Compound	Case	Method	Remark	Intrinsic coercive field from the path's steepest slope (forward) [MV/cm]	Intrinsic coercive field from the path's steepest slope (backward) [MV/cm]
magnesium-doped wurtzite ZnS (33.3% of cation sites)	σ = 0, Zn32Mg16S48 SQS (one configuration), homogeneous P reversal, wurtzite → h-BN-like → inverted wurtzite	r2SCAN+rVV10	this method missed its lab check; real films switch at far lower fields	31.1	31.0
Hf0.5Zr0.5O2 in the polar orthorhombic Pca2_1 structure with S substituted on 6.25% of the anion sites	zero stress, one Hf16Zr16O60S4 SQS supercell, coherent switching, oxygen moving across the cation planes, Pbcm pathway	PBEsol	the same calculation in r2SCAN+rVV10 missed its lab check; real films switch at far lower fields	9.1	9.2
Ca and Hf co-doped wurtzite GaN (16.7% and 16.7% of cation sites, respectively)	uniform switching path through layered-hexagonal, (0001) film, ε_biax = +2%, one quasirandom Ga32Ca8Hf8N48 cell	r2SCAN+rVV10	this method missed its lab check; real films switch at far lower fields	21.5	21.6
Pca2₁ Hf0.5Zr0.5O2 with 12.5% Ti on the cation sites	0% biaxially strained (111) film, disorder represented by a single Hf14Zr14Ti4O64 SQS, concerted polarization flip, polar and spacer layers exchanging roles	r2SCAN+rVV10	this method missed its lab check; another path to the same state is lower; real films switch at far lower fields	9.1	9.9
polar o-ZrO2 co-doped on the cation sublattice with Mg (6.25%) and Ta (12.5%)	unstressed, a single quasi-random Zr26Ta4Mg2O64 supercell, uniform P reversal in which polar and spacer layers trade places	r2SCAN+rVV10	this method missed its lab check; another path to the same state is lower; real films switch at far lower fields	8.9	10.1
Pca2₁ ZrO2 with 12.5% Ce on the cation sites	film orientation (001), biaxial strain +2%, one Zr28Ce4O64 SQS, switching path: uniform, via Pbcm, oxygen through the cation planes	LDA	the same calculation in r2SCAN+rVV10 missed its lab check; real films switch at far lower fields	12.7	12.6
polar orthorhombic (Pca21) Hf0.5Zr0.5O2 with Y on 12.5% of the cation sites and Mo on 6.25% of the cation sites	stress-free, one quasi-random Hf13Zr13Y4Mo2O64 cell, uniform polarization reversal with oxygen crossing the cation planes, through Pbcm	LDA	the same calculation in r2SCAN+rVV10 missed its lab check; real films switch at far lower fields	17.8	18.0
polar o-ZrO2 co-doped with cation-site Sc (6.25%) and anion-site H (3.12%)	zero external stress, single Zr30Sc2O62H2 SQS cell, concerted ferroelectric switching via tetragonal geometry	PBEsol	the same calculation in r2SCAN+rVV10 missed its lab check; real films switch at far lower fields	10.3	9.4
polar o-HfO2 co-doped on the cation sublattice with Y (6.25%) and W (3.12%)	zero stress, one Hf29Y2WO64 SQS supercell, coherent switching, oxygen moving across the cation planes, Pbcm pathway	LDA	the same calculation in r2SCAN+rVV10 missed its lab check; real films switch at far lower fields	18.9	19.0
polar orthorhombic ZrO2 (space group 29) with cation-site Zn at 3.12% and compensating O vacancies on 1.56% of the O sublattice	-2% biaxially strained (001) film, disorder represented by a single Zr31ZnO63 SQS, concerted polarization flip, polar and spacer layers exchanging roles	r2SCAN+rVV10	this method missed its lab check; real films switch at far lower fields	9.4	7.6
polar orthorhombic HfO2 (space group 29) with cation-site Eu at 6.25% and compensating O vacancies on 1.56% of the O sublattice	unstressed, a single quasi-random Hf30Eu2O63 supercell, uniform P reversal in which polar and spacer layers trade places	r2SCAN	the same calculation in r2SCAN+rVV10 missed its lab check; another path to the same state is lower; real films switch at far lower fields	13.1	10.7
beryllium-doped wurtzite Zn0.67Mg0.33O (4.17% of cation sites)	σ = 0, Zn30Mg16Be2O48 SQS (one configuration), homogeneous P reversal, wurtzite → h-BN-like → inverted wurtzite	r2SCAN	the same calculation in r2SCAN+rVV10 missed its lab check; real films switch at far lower fields	14.5	14.0
polar orthorhombic (Pca21) Hf0.5Zr0.5O2 with Mg on 3.12% of the cation sites, compensating vacancies on 1.56% of the O sites and uncompensated vacancies on 1.56% of the O sites	stress-free, one quasi-random Zr16Hf15MgO62 cell, uniform polarization reversal through the tetragonal structure	r2SCAN+rVV10	this method missed its lab check; real films switch at far lower fields	9.6	10.8
polar orthorhombic (Pca21) ZrO2 with Er on 6.25% of the cation sites and compensating vacancies on 1.56% of the O sites	(001) film at 0% biaxial strain, one quasi-random Zr30Er2O63 cell, uniform polarization reversal through the tetragonal structure	r2SCAN+rVV10	this method missed its lab check; real films switch at far lower fields	7.8	5.8
wurtzite AlN with Li on 2.08% of the cation sites and Si on 4.17% of the cation sites	stress-free, one quasi-random Al45Si2LiN48 cell, uniform polarization reversal through the layered hexagonal structure	r2SCAN+rVV10	this method missed its lab check; real films switch at far lower fields	30.8	31.0
polar orthorhombic (Pca21) Hf0.5Zr0.5O2 with Zn on 3.12% of the cation sites and compensating vacancies on 1.56% of the O sites	(001) film at +2% biaxial strain, one quasi-random Zr16Hf15ZnO63 cell, uniform polarization reversal with oxygen crossing the cation planes, through Pbcm	LDA	the same calculation in r2SCAN+rVV10 missed its lab check; real films switch at far lower fields	14.7	14.7
polar orthorhombic Hf0.25Zr0.75O2 (space group 29) with cation-site Sc at 12.5% and compensating O vacancies on 3.12% of the O sublattice	zero external stress, single Zr21Hf7Sc4O62 SQS cell, concerted ferroelectric switching via tetragonal geometry	r2SCAN	the same calculation in r2SCAN+rVV10 missed its lab check; probably an upper bound; real films switch at far lower fields	4.9	4.2
wurtzite GaN with Sr on 12.5% of the cation sites and Ge on 12.5% of the cation sites	stress-free, one quasi-random Ga36Sr6Ge6N48 cell, uniform polarization reversal through the layered hexagonal structure	LDA	the same calculation in r2SCAN+rVV10 missed its lab check; real films switch at far lower fields	43.9	43.2
cation-deficient wurtzite AlN with 2.08% of cation sites vacant to compensate Si on 6.25% of cation sites	uniform switching path through layered-hexagonal, (0001) film, ε_biax = -3%, one quasirandom Al44Si3N48 cell	r2SCAN+rVV10	this method missed its lab check; real films switch at far lower fields	49.6	49.8
wurtzite GaN with Zn on 12.5% of the cation sites and Ge on 12.5% of the cation sites	stress-free, one quasi-random Ga36Zn6Ge6N48 cell, uniform polarization reversal through the layered hexagonal structure	PBEsol	the same calculation in r2SCAN+rVV10 missed its lab check; real films switch at far lower fields	37.6	37.4
polar o-HfO2 co-doped on the cation sublattice with La (6.25%) and Ta (6.25%)	-2% biaxially strained (001) film, disorder represented by a single Hf28La2Ta2O64 SQS, concerted polarization flip, polar and spacer layers exchanging roles	r2SCAN	the same calculation in r2SCAN+rVV10 missed its lab check; real films switch at far lower fields	15.4	16.2
polar o-ZrO2 co-doped on the cation sublattice with Sc (12.5%) and Mo (6.25%)	zero stress, one Zr26Sc4Mo2O64 SQS supercell, coherent switching, oxygen moving across the cation planes, Pbcm pathway	LDA	the same calculation in r2SCAN+rVV10 missed its lab check; real films switch at far lower fields	15.4	15.2
polar orthorhombic HfO2 (space group 29) with cation-site Sc at 12.5% and compensating O vacancies on 3.12% of the O sublattice	film orientation (001), biaxial strain -2%, one Hf28Sc4O62 SQS, switching path: uniform, via Pbcm, oxygen through the cation planes	r2SCAN	the same calculation in r2SCAN+rVV10 missed its lab check; includes an atom's hop to another site; real films switch at far lower fields	17.5	17.5
beryllium-doped wurtzite ZnO (25% of cation sites)	uniform switching path through layered-hexagonal, (0001) film, ε_biax = +2%, one quasirandom Zn36Be12O48 cell	LDA	the same calculation in r2SCAN+rVV10 missed its lab check; real films switch at far lower fields	27.4	28.8
Pca2₁ ZrO2 with an uncompensated oxygen-vacancy concentration of 3.12% of the O sublattice	film normal (111), +2% biaxial strain, Zr32O62 supercell, collective polarization reversal through Pbcm (No. 57), oxygen crossing the cation planes	r2SCAN	the same calculation in r2SCAN+rVV10 missed its lab check; real films switch at far lower fields	15.0	14.6
polar orthorhombic Hf0.5Zr0.5O2 (space group 29) with cation-site Ba at 3.12% and compensating O vacancies on 1.56% of the O sublattice	film orientation (001), biaxial strain -1%, one Zr16Hf15BaO63 SQS, switching path: uniform, via Pbcm, oxygen through the cation planes	r2SCAN	the same calculation in r2SCAN+rVV10 missed its lab check; real films switch at far lower fields	17.6	19.2
polar orthorhombic (Pca21) Hf0.5Zr0.5O2 with La on 3.12% of the cation sites and F on 1.56% of the anion sites	stress-free, one quasi-random Zr16Hf15LaO63F cell, uniform polarization reversal through the tetragonal structure	r2SCAN+rVV10	this method missed its lab check; real films switch at far lower fields	13.2	13.5
polar o-ZrO2 co-doped with cation-site V (6.25%) and anion-site N (3.12%)	unstressed, a single quasi-random Zr30V2O62N2 supercell, uniform P reversal in which polar and spacer layers trade places	LDA	the same calculation in r2SCAN+rVV10 missed its lab check; real films switch at far lower fields	8.5	5.2
polar o-HfO2 co-doped on the cation sublattice with Ca (3.12%) and Mo (3.12%)	zero stress, one Hf30CaMoO64 SQS supercell, coherent switching, oxygen moving across the cation planes, Pbcm pathway	r2SCAN+rVV10	this method missed its lab check; real films switch at far lower fields	18.4	19.1
polar orthorhombic Hf0.25Zr0.75O2 (space group 29) with cation-site Sr at 3.12% and compensating O vacancies on 1.56% of the O sublattice	unstressed, a single quasi-random Zr24Hf7SrO63 supercell, uniform P reversal in which polar and spacer layers trade places	r2SCAN	the same calculation in r2SCAN+rVV10 missed its lab check; real films switch at far lower fields	10.1	8.9
orthorhombic Pca2₁ Hf0.5Zr0.5O2	film orientation (011), biaxial strain 0%, one Hf16Zr16O64 SQS, switching path: uniform, via Pbcm, oxygen through the cation planes	r2SCAN	the same calculation in r2SCAN+rVV10 missed its lab check; real films switch at far lower fields	16.6	16.7
Mg and Hf co-doped wurtzite Al0.75Sc0.25N (8.33% and 8.33% of cation sites, respectively)	σ = 0, Al28Sc12Hf4Mg4N48 SQS (one configuration), homogeneous P reversal, wurtzite → h-BN-like → inverted wurtzite	r2SCAN+rVV10	this method missed its lab check; real films switch at far lower fields	9.1	7.8